According to ωB97M-V//ωB97X-D3(BJ), the gas-phase dissociation Co(acac)⁻ → Co⁻ + acac (acac: acetylacetonato) (remark: not checked against measurements) has a ΔE of dissociation at 0 K of 3.24 eV. At the r2SCAN level, an In atom (bonded to 6 O; 2.69 Å from the defect) at interstitial H (charge +1; as a hydroxyl; nearest metals In at 2.7 Å, In at 2.8 Å, In at 2.9 Å, In at 2.9 Å and In at 3.0 Å) in amorphous indium gallium zinc oxide with an atomic ratio of In:Ga:Zn = 2:3:1 (remark: such values missed their lab check, which had only other elements; a learned potential made the glass) shows a ¹¹⁵In C_Q of -151 MHz and an asymmetry parameter of the nuclear quadrupole interaction of 0.85. At the ωB97M-V without VV10//ωB97X-D3(BJ) level, gaseous AsO2Br (name: bromodioxoarsenic) (remark: not checked against measurements) shows an isotropic static electronic polarizability of 8.39 Å³. At the PBEsol (partly with r2SCAN force constants) + T-matrix and Boltzmann transport level, Sn substituting for Ga in zincblende GaSb (F-43m, no. 216) (charge +1, no free-carrier scattering, 1e20 defects/cm³) (remark: the same calculation in r2SCAN missed its lab check on dopants that give free carriers; the defect's scattering is probably a little low; the host's gap nearly or wholly closes in this functional) shows an average phonon-defect scattering rate at 0.5 THz due to force-constant changes only of 0.0060 ns⁻¹, an average phonon-defect scattering rate at 1 THz due to force-constant changes only of 0.17 ns⁻¹, an average phonon-defect scattering rate at 1.5 THz due to force-constant changes only of 9.9 ns⁻¹, an average phonon-defect scattering rate at 2 THz due to force-constant changes only of 4.7 ns⁻¹ and an average phonon-defect scattering rate at 3 THz due to force-constant changes only of 0.47 ns⁻¹. According to DD-PBE0 on HSE06 geometries, the C self-interstitial in 3C-SiC (3C polytype, charge +1, spin 1/2, about D2 symmetry, nucleus: C with 4 Si at 1.84 to 1.90 Å, 2.79 Å from the atom with the most spin, mean of 4 alike) has an A_iso(¹³C) of 19.7 MHz, a dipolar ¹³C hyperfine coupling constant T (A∥ = a_iso + 2T) of 3.50 MHz and a net spin within the atom's Voronoi cell of 0.034 electrons. According to r2SCAN, a Ga atom (bonded to 4 O; 2.45 Å from the defect) at interstitial H (charge -1; as a hydroxyl; nearest metals Ga at 2.4 Å, Ga at 2.5 Å, In at 2.6 Å, Zn at 3.0 Å and In at 3.1 Å) in amorphous indium gallium zinc oxide with an atomic ratio of In:Ga:Zn = 5:1:3 (remark: such values missed their lab check; a learned potential made the glass; it may ionize in a larger cell; metals trap two of the electrons, and in HSE06 such forms are almost never as stable as charge +1; includes a lasting rearrangement of the glass; the sign means little, as η is near 1) has a ⁷¹Ga quadrupolar coupling constant C_Q of -16.3 MHz and an asymmetry parameter of the nuclear quadrupole interaction of 0.99. According to r2SCAN, Sn at the coincidence interface of Cu(111) with O-terminated α-Al2O3(0001) (substituting on the most compressed Cu site, one solute atom per 0.72 nm², matched at 13:4 surface cells, rotated by 13.9°, Al2O3 strained by -4.2% and -4.2%) (remark: not checked against measurements; an idealized interface, with no sites tried inside the Al2O3; the host has moments that may be an artifact) has an energy change on moving the solute from a substitutional site in bulk Cu to the segregation site of -1.74 eV. According to B2GP-PLYP-D3(BJ)//ωB97X-D3(BJ), the process e⁻ + Nb(SH)5 → Nb(SH)4 + SH⁻ (dissociative attachment, gas phase) (remark: not checked against measurements) has a minimum energy thermochemically required for the reaction at 0 K of 0.03 eV. According to transition-state theory on RPBE with r2SCAN+rVV10's prefactor, a single iridium adatom at a close-packed step of W(110) (remark: the same calculation in r2SCAN+rVV10 missed its lab check on barriers) has a downhill hop rate across the step edge, per path, 25 °C of 1.1e-06 s⁻¹, a downhill hop rate across the step edge, per path, 100 °C of 0.0046 s⁻¹, a downhill hop rate across the step edge, per path, 250 °C of 61 s⁻¹ and a downhill hop rate across the step edge, per path, 400 °C of 12000 s⁻¹. According to PBEsol on r2SCAN+rVV10 geometries, a free-standing (101) film of 5 cation layers cut from tetragonal (P42/nmc) HfO2 (indexed on a 3.6 × 3.6 × 5.2 Å cell, in-plane lattice relaxed, with areas as cut, bare) (remark: not checked against measurements; the film left that phase as it relaxed, and what it became depends on the search) has a surface excess energy per unit area relative to the parent crystal, averaged over both sides of 0.773 J/m², an energy difference E − Em (m: bulk monoclinic P21/c phase) of 350.5 meV per cation and a vacuum-level difference ΔE_vac between the two sides (absolute value) of 0.01 eV. At the B2GP-PLYP-D3(BJ)//ωB97X-D3(BJ) level, dissociative attachment (e + ScCl → Sc + Cl⁻, gas phase) (remark: not checked against measurements; a ground state's spin is unsure) shows a minimum energy thermochemically required for the reaction at 0 K of 0.97 eV. According to r2SCAN+rVV10, CO adsorbed on fluorinated β-Ga2O3(010), with 2.9 terminal F and 8.7 bridging F per nm² (coverage 0.73 per nm², intact) (remark: the surface is metastable, as it has a lower form) has a shortest bond from adsorbate C to surface Ga of 2.16 Å and a maximum change in C–O bond length upon adsorption of -0.009 Å.